Simulation summary

| compound | symmetry | system | method | remark | surface energy per unit area [J/m^2] |
|---|---|---|---|---|---|
| Cs2TeI4 | I4/mmm | (101) surface, 12.9 Å film | GGA-PBEsol | - | 0.06 |
| Fe8Si | I4/mmm | (101) surface, 6.2 Å film | HISS | doubtful: it includes the strain energy of another functional's geometry | 0.36 |
| LaCoBC | P4/nmm | (100) surface, 9.3 Å film | HSE | doubtful: it includes the strain energy of another functional's geometry | 1.06 |
| SrRuPb2O6 | P21/c | (001) surface, 4.1 Å film | GGA-PBEsol | - | 0.67 |
| (101)-oriented Bi2Ti surface | I4/mcm | 4.5 Å thick film | MACE-MPA-0 (machine-learned potential) | - | 0.60 |
| MgV2O6 | C2/c | (001) surface, 5.4 Å film | GGA-PBEsol | - | 0.73 |
| (11-20)-oriented B4CaSc surface | P6/mmm | 7.9 Å thick film | DFT-LDA | doubtful: it includes the strain energy of another functional's geometry | 2.39 |
| TaMnPt2 | I4/mmm | (100) surface, 3.9 Å film | DFT-LDA | doubtful: it includes the strain energy of another functional's geometry | 2.88 |
| Ti2FeIr | Fm-3m | (110) surface, 4.3 Å film | rMS-RPBEl | doubtful: it includes the strain energy of another functional's geometry | 2.29 |
| (100)-oriented Ag2GaInSe2Te2 surface | C2 | 12.5 Å thick film | r²SCAN+D4 | doubtful: it includes the strain energy of another functional's geometry | 0.64 |
| Hf4CoAg | P4/mmm | (110) surface, 8.9 Å film | HSE | doubtful: it includes the strain energy of another functional's geometry | 2.04 |
| (100)-oriented N2NbV surface | Imm2 | 7.1 Å thick film | r²SCAN | doubtful: it includes the strain energy of another functional's geometry | 2.98 |
| (11-20)-oriented Ag2GaSc4Zn surface | R-3m | 11.8 Å thick film | SOGGA | doubtful: it includes the strain energy of another functional's geometry | 1.43 |
| (100)-oriented B2La3N4 surface | Immm | 7.2 Å thick film | r²SCAN+SOC | - | 1.39 |
| La4PdNi | P4/mcc | (101) surface, 4.7 Å film | WC | doubtful: it includes the strain energy of another functional's geometry | 1.02 |
| (001)-oriented I3In2Na surface | Immm | 21.5 Å thick film | DFT-LDA | - | 0.25 |
| (110)-oriented CuTiZr2 surface | P4/mmm | 6.5 Å thick film | MS-PBEl | doubtful: it includes the strain energy of another functional's geometry | 1.71 |
| (010)-oriented C3La2MoW surface | Cm | 3.4 Å thick film | rev-vdW-DF2 | doubtful: it includes the strain energy of another functional's geometry | 1.76 |
| (101)-oriented Ir5Ta4Zn surface | P4/mmm | 11.4 Å thick film | r²SCAN+rVV10 | doubtful: it includes the strain energy of another functional's geometry | 3.28 |
| Sc2S3 | Fddd | (010) surface, 10.3 Å film | HSE | - | 0.50 |
| (110)-oriented CoNi5Rh4 surface | C2/m | 10.5 Å thick film | DFT-LDA | doubtful: it includes the strain energy of another functional's geometry | 3.19 |
| (100)-oriented InSc2Zr surface | I4/mmm | 6.6 Å thick film | HSE | doubtful: it includes the strain energy of another functional's geometry | 1.42 |
| (110)-oriented Cu2InMn surface | Fm-3m | 4.3 Å thick film | HSE | doubtful: it includes the strain energy of another functional's geometry | 1.03 |
| MgSc5Se6 | C2/m | (010) surface, 17.2 Å film | GAM | doubtful: it includes the strain energy of another functional's geometry | 0.63 |
| Ti4TaAl5 | P2/m | (110) surface, 5.2 Å film | PET-OMat-S (machine-learned potential) | - | 1.96 |
| (100)-oriented Cu5Pd surface | Cmmm | 5.5 Å thick film | MEAM (force field) | - | 1.46 |
| (010)-oriented Al4CoCu5 surface | C2/m | 7.9 Å thick film | EAM (force field) | - | 1.23 |
| (110)-oriented F6GeTl2 surface | Fm-3m | 9.0 Å thick film | PET-MAD-S 1.6 (machine-learned potential) | - | 0.19 |
| (010)-oriented BiLa6Se5 surface | C2/m | 13.0 Å thick film | PET-OMAD-S (machine-learned potential) | - | 0.72 |
| (110)-oriented MoNb2W surface | P4/mmm | 9.0 Å thick film | r²SCAN+rVV10 | - | 3.12 |
| (010)-oriented AuBa4Sr surface | P2_1/m | 16.7 Å thick film | GGA-PBEsol | - | 0.36 |
| pyrite-type GeN2 | Pa-3 | (001) surface, 11.7 Å film | revTPSS | doubtful: it includes the strain energy of another functional's geometry | 1.76 |